Computed values

pristine Ru(0001), reaction HfCp(NMe2)3 → C11H22HfN3* + H* (by C-H scission; HfCp(NMe2)3 = (cyclopentadienyl)tris(dimethylamido)hafnium) at a full inhibitor layer of 1,3-dimethylimidazol-2-ylidene (bound by IMe → C5H7N2* + ½ H2; 3.8 per nm²), less one molecule per cell,, 1.57 nm² periodic slab model by r2SCAN+rVV10 (remark: not checked against measurements) => apparent activation energy relative to the separated reactants 0.41 eV, activation barrier relative to the adsorbed state 1.57 eV, shift of the transition-state energy by the inhibitor, inhibited less uninhibited surface, each at its best site 3.47 eV
bare, unpassivated (0001) surface of the α polymorph of Al2O3, Cl atom (in Cl5Si2; bonded to Si; one of 2 alike) of reacted Si2Cl6 (split into Cl5Si2 (on Al and O) and Cl (on Al)), surface coverage 0.73 nm⁻² by HSE06 ΔSCF on r2SCAN+rVV10 geometries (remark: its lab check passed, but had no case like this; other products may be lower) => Cl 2p3/2 XPS binding energy referred to the vacuum level of the surface before adsorption and calibrated to a single measured peak 204.48 eV
rock-salt magnesium monoxide, Mg-site Er, charge state +1, free-carrier scattering neglected, defect concentration 1 × 10²⁰ cm⁻³ by r2SCAN + T-matrix and Boltzmann transport (remark: this method missed its lab check on dopants that give free carriers; the defect's scattering is probably a little low) => lattice thermal conductivity (LTC) at T = 200 K 50.0 W/m-K, lattice thermal conductivity (LTC) at T = 400 K 28.9 W/m-K, lattice thermal conductivity (LTC) at T = 600 K 19.6 W/m-K
substrate-free ZrO2 film 8 cation layers thick, cut parallel to the (-101) plane of the monoclinic P21/c crystal, 2-by-1 cell, both faces clean by one-shot HSE06 on r2SCAN+rVV10 orbitals and geometries (remark: not checked against measurements; the k-mesh can miss a band edge) => electron affinity from the bulk CBM, averaged over both surfaces 2.09 eV
tetragonal P42/nmc ZrO2 with Gd and Nb substituting 6.25% and 6.25% of the cations, respectively, zero external stress, random alloy modelled by one Zr28Gd2Nb2O64 SQS by DFT (PBEsol) (remark: not checked against measurements) => shortest axis of the pseudocubic unit cell 5.081 Å, second-longest pseudocubic lattice parameter 5.101 Å, longest pseudocubic lattice constant 5.181 Å
one K atom on free-standing monolayer 1H-MoTe2 with one Te vacancy in the upper face, at the transition state for passing through by r2SCAN+rVV10 => ΔE_def(sheet) 4.43 eV
bare Cu(111) surface, surface Cu atom (bonded to 9 Cu, and to Mo of the adsorbate; 0.2 Å below the adsorbate-free surface's top heavy atom) beside the adsorbed product of the step MoCl5 → MoCl4* + Cl*, surface coverage 1.14 nm⁻² by PBEsol ΔSCF on r2SCAN+rVV10 geometries (remark: its lab check passed, but had no case like this; the product may have lower forms) => Fermi-referenced Cu 2p3/2 XPS binding energy calibrated to a single measured peak 932.94 eV, Cu 2p3/2 chemical shift referenced to the substrate's own Cu 2p3/2 line 0.13 eV
WSi2 (space group I4/mmm), dissolved Co, rich limits set by the pure elements or spontaneous vacancies, ignoring other compounds by DFT (r2SCAN) (remark: this method missed its lab check; may not be converged with the cell's size; the lone guest isn't fully relaxed; this route is in doubt) => equilibrium activation energy for diffusion by the W vacancy mechanism, relative to its most stable site (W-rich limit) 10.35 eV, Q (V_Si mechanism, equilibrium, W-rich, from the most stable site) 2.18 eV, Q (V_W mechanism, equilibrium, Si-rich, from the most stable site) 8.99 eV, equilibrium activation energy for diffusion by the Si vacancy mechanism, relative to its most stable site (Si-rich limit) 3.62 eV